{"compound": "melt-quenched amorphous InGaZnO4 (quench rate 3 K/ps)", "system": "O atom (bonded to 3 In and 1 Ga; 2.84 Å from the defect) at an O vacancy (charge +2; the missing O was bonded to 1 In, 1 Ga and 1 Zn; nearest metals Ga at 2.2 Å, In at 2.3 Å, Zn at 2.3 Å, Zn at 2.7 Å and Zn at 3.2 Å)", "method": "r²SCAN", "remark": "such values missed their lab check; a learned potential made the glass", "quadrupole coupling C_Q of ¹⁷O [MHz]": -2.46, "field-gradient asymmetry η": 0.28}
{"compound": "rearranged form of fluorinated monoclinic ZrO2(-111), with F, after replacing 3.0 O per nm² by 2 F each", "system": "reaction O(surface) + 2 HF(g) → 2 F(surface) + H2O(g), 1.33 nm² cell", "method": "rev-vdW-DF2//r²SCAN+rVV10", "remark": "not checked against measurements; a rebuilt layer, which a real surface needn't reach", "mean reaction energy (from zero up to this coverage) [eV]": -1.13, "mean reaction energy (from 2.3 per nm² up to this coverage) [eV]": -0.84}
{"compound": "isolated Au adatom on an unsupported 1T-ZrS2 monolayer", "method": "HSE06", "remark": "a carrier spreads over the cell; such sites, shapes and spins missed their lab check", "net spin moment (charge 0) [μB]": 1, "distance from the Au atom to its nearest neighbour, S (charge 0) [Å]": 2.27, "height of the Au atom above the sheet's outer atomic plane (charge 0) [Å]": 0.72, "Bader charge of the Au atom (charge 0) [e]": 0.07}
{"compound": "K + Co system (two neutral atoms in free space)", "system": "lowest-energy state found, zero impact parameter, as a function of c.m. collision energy", "method": "scalar-relativistic MP2", "remark": "not checked against measurements; far from CCSD(T), as second order isn't enough", "distance of closest approach (at 3 eV) [Å]": 1.618, "distance of closest approach (at 10 eV) [Å]": 1.327, "distance of closest approach (at 30 eV) [Å]": 1.136}
{"compound": "initially bare wurtzite ZnO(10-10) after O → 2 Cl substitution of 1.5 O per nm²", "system": "removal of one surface atom as ZnCl2(g), 1.34 nm² supercell", "method": "HSE06//r²SCAN+rVV10", "remark": "not checked against measurements; an upper bound", "removal energy (at the easiest site found, with any ligands taken from the surface) [eV]": 3.11}
{"compound": "tetragonal (P42/nmc) ZrO2 with Ge on 9.38% of the cation sites", "system": "stress-free, one quasi-random Zr29Ge3O64 cell", "method": "r²SCAN", "remark": "the same calculation in r2SCAN+rVV10 missed its lab check; the cell is held, and may deform if free", "mean static permittivity (at fixed strain)": 44.1, "lowest principal static permittivity (at fixed strain)": 18.6, "middle principal static permittivity (at fixed strain)": 50.5, "highest principal static permittivity (at fixed strain)": 63.4}
{"compound": "Ga2Se3 monolayer in the α-In2Se3 structural family", "system": "in a form that is polar, but stacked as AbBaC, on its own relaxed lattice", "method": "r²SCAN", "remark": "not checked against measurements", "energy relative to the polar form [meV per 5-atom cell]": 7.43}
{"compound": "gas-phase reaction Ge(OH) → Ge + OH", "method": "a collision-limit estimate on CCSD(T)//PBE0-D3(BJ)", "remark": "not checked against measurements", "log10 of an upper bound on the high-pressure rate constant in s⁻¹ (200 °C)": -29.0, "log10 of an upper bound on the high-pressure rate constant in s⁻¹ (300 °C)": -21.2, "log10 of an upper bound on the high-pressure rate constant in s⁻¹ (400 °C)": -15.8}
{"compound": "diamond-cubic Ge", "space_group": "Fd-3m", "system": "S on Ge's site next to interstitial O, at the measured lattice, charge +2, atom: S with 4 Ge at 2.40 to 2.57 Å and 1 O at 2.81 Å, part of the defect", "method": "HSE06 ΔSCF on r²SCAN geometries", "remark": "such values missed their lab check, which had only other elements; one k-point can split like atoms by about 0.3 eV", "core-level S 2p binding-energy shift (relative to S on Ge's site at charge 0) [eV]": 1.10}
{"compound": "Mo3Al", "space_group": "Pm-3n", "method": "PBEsol on rescaled r²SCAN geometries", "formation energy [eV per atom]": -0.2}
{"compound": "Ru(0001) (clean surface)", "system": "reaction HfCp(OMe)3 → C8H13HfO3* + H* (by C-H scission; HfCp(OMe)3 = (cyclopentadienyl)trimethoxohafnium) at a full inhibitor layer of aniline (bound by aniline → C6H6N* + ½ H2; 1.9 per nm²), 1.57 nm² periodic slab, gas held at 10 Pa", "method": "transition-state theory on rev-vdW-DF2//r²SCAN+rVV10", "remark": "not checked against measurements; with estimated vibrations", "Arrhenius activation energy of the reaction from the adsorbed state (250 °C) [eV]": 0.40, "log10 of the rate constant of the reaction from the adsorbed state in s⁻¹ (250 °C)": 9.3, "log10 of the reverse rate constant in s⁻¹ (250 °C)": 5.5, "log10 of the reaction probability per collision (250 °C)": -5.2}
{"compound": "amorphous Al2O3 surface with an OH density of 7.2 nm⁻²", "system": "reaction O-H* + MoO2Cl2 → O-MoO2Cl* + HCl at a full inhibitor layer of pyridine (bound by pyridine → pyridine*; 0.9 per nm²), 1.11 nm² periodic slab, gas held at 10 Pa", "method": "transition-state theory on HSE06-D3(BJ)//r²SCAN+rVV10", "remark": "not checked against measurements; one patch of a glass that a learned potential made; the slab has a lower form; with estimated vibrations", "log10 of the net rate per site in s⁻¹, ignoring competing reactions (250 °C)": 4.2, "log10 of the net rate per site in s⁻¹, ignoring competing reactions (400 °C)": 4.2, "log10 of the net rate per site in s⁻¹, ignoring competing reactions (550 °C)": 4.1}
{"compound": "hydrolytic cleavage of the silicon–oxygen bond of the SiO2 model compound Si(OH)3-OSi(OH)3 facilitated by aqueous NH3", "system": "3 additional explicit water molecules, 1 M etchant, associative mechanism", "method": "ωB97M-V/C-PCM//B3LYP-D4", "remark": "this method missed its lab check; the change with temperature is unreliable", "log10 of the Eyring rate per bond in s⁻¹ (80 °C, 1 mol/L of etchant)": 2.7}
{"compound": "a free-standing (111) film of 5 cation layers cut from monoclinic (P21/c) Hf0.5Zr0.5O2", "system": "Hf and Zr in alternate planes, with 1 × (O added as a peroxide) on each face per 49 Å² cell", "method": "r²SCAN+rVV10", "remark": "not checked against measurements", "mean bond length of peroxide O bound to 2 cations (at the face with the lower vacuum level) [Å]": 2.26, "mean Bader charge of peroxide O bound to 2 cations (at the face with the lower vacuum level) [e]": -0.70}
{"compound": "Sn4IrLi", "space_group": "I4/mcm", "system": "r2SCAN lattice parameters and atomic positions", "method": "PBEsol", "mean Fermi velocity [×10⁵ m/s]": 6.07}
{"compound": "initially clean rutile TiO2(110) with 7.8 O atoms per nm² each replaced by 2 Cl atoms", "system": "1.15 nm² supercell", "method": "r²SCAN+rVV10", "remark": "a rebuilt layer, which a real surface needn't reach; sensitive to the slab's thickness", "mean Bader charge before the modification (lifted surface Ti bonded to 4 Cl of the added atoms) [e]": 2.34, "mean Bader charge after the modification (lifted surface Ti bonded to 4 Cl of the added atoms) [e]": 2.11, "mean length of the intact back bonds to O before the modification (lifted surface Ti bonded to 4 Cl of the added atoms) [Å]": 1.816, "mean length of the intact back bonds to O after the modification (lifted surface Ti bonded to 4 Cl of the added atoms) [Å]": 1.972}
{"compound": "the reaction Ir(acac)* → Ir(CH3C(O)CC(CH3)O)* + H* on Ir(111)", "system": "acac: acetylacetonate", "method": "harmonic transition-state theory on rev-vdW-DF2", "remark": "this method missed its lab check on barriers", "log10 of the forward rate constant in s⁻¹ (200 °C)": 5.1, "log10 of the forward rate constant in s⁻¹ (300 °C)": 6.5, "log10 of the forward rate constant in s⁻¹ (400 °C)": 7.6, "log10 of the backward rate constant in s⁻¹ (300 °C, per site at unit coverages)": 4.0}
{"compound": "O vacancy with added F near the interface of Al2O3 on As-terminated In0.5Ga0.5As(001)", "system": "1.0 Å into the amorphous Al2O3 from interface 1, the upper As-terminated (001) face of In0.5Ga0.5As against Al2O3", "method": "r²SCAN", "remark": "one site in one model; shallow levels aren't counted", "stable charge across the gap of In0.5Ga0.5As [e]": 1}
{"compound": "OH-terminated α-cristobalite SiO2(101) bearing 4.9 single Si–OH groups per square nanometer", "system": "C atom (in C3H7ClSi; bonded to 2 H and 2 C) of the adsorbed product of the step O-Si(nPr)Cl2* + H → O-Si(nPr)Cl* + HCl (earlier: Si(nPr)Cl3 binds at O-H and loses Cl as HCl), coverage = 0.61/nm2", "method": "HSE06 ΔSCF on r²SCAN+rVV10 geometries", "remark": "its lab check passed, but had no case like this; the product may have lower forms", "core-level C 1s binding energy (from the vacuum level of the adsorbate-free surface, calibrated to one measured line) [eV]": 290.39}
{"compound": "amorphous SiBCN with 8 at.% H (Si28B24N54C8H10 model)", "system": "reaction Si-C + H2O → Si-OH + H-C of one molecule with one Si-C bond, at a 2.01 Å scissile bond chosen as representative, where the attacked silicon has 2 N and 2 C ligands and the leaving carbon binds 4 Si, its other bonds at 91°, 115° and 117° to this one", "method": "r²SCAN on r²SCAN+rVV10 geometries", "remark": "the same calculation in r2SCAN+rVV10 missed its lab check on reaction energies; the glass is a bond-switching model; other bonds change too; this glass's gap and easiest reactions may be those of defects", "reaction energy (from the free gas and the empty glass, negative if favourable) [eV]": 1.45}
{"compound": "amorphous indium gallium zinc oxide with an atomic ratio of In:Ga:Zn = 3:2:1", "system": "O atom (neighbours Ga at 1.89 Å (which has 4 O), In at 2.10 Å (5 O), In at 2.13 Å (4 O); 2.52 Å from the defect) at interstitial H (charge -1; as H on metal; nearest metals Zn at 1.8 Å, In at 1.9 Å, Ga at 2.9 Å, Zn at 3.1 Å and In at 3.1 Å)", "method": "r²SCAN ΔSCF", "remark": "not checked against measurements; a learned potential made the glass; usually not the lowest form at this charge; without the cell's charged background, about 0.2 eV higher per unit of positive charge", "core-level O 1s binding-energy shift (relative to its element's mean in the defect-free film) [eV]": -0.25}
{"compound": "initially clean Cu(110) after adsorption of 5.6 O atoms per nm²", "system": "0.72 nm² supercell", "method": "r²SCAN+rVV10", "remark": "a rebuilt layer, which a real surface needn't reach; from a provisional projection", "mean O-Cu ICOHP (added O bonded to 4 Cu) [eV]": -2.30, "mean O-Cu bond order ICOBI (added O bonded to 4 Cu)": 0.28}
{"compound": "2H-phase MoS2 (P63/mmc) with 2% V-for-Mo substitution (dopant concentration 3.7×10²⁰ cm⁻³)", "system": "bulk layered material, ordered neutral dopants, lattice constants fixed at pristine r2SCAN+rVV10 values, SOC neglected", "method": "TASK on r²SCAN+rVV10 geometries", "remark": "the same calculation in HSE06 missed its lab check", "optical effective mass of the holes [m_e]": 0.770, "unscreened plasma energy [eV]": 0.813}
{"compound": "gaseous ZnHCl", "system": "name: chlorohydridozinc", "method": "B2GP-PLYP-D3(BJ)//ωB97X-D3(BJ)", "remark": "not checked against measurements", "vertical ionization energy [eV]": 11.51, "adiabatic ionization energy [eV]": 11.27, "adiabatic electron affinity [eV]": 0.22, "anion vertical detachment energy [eV]": 1.31}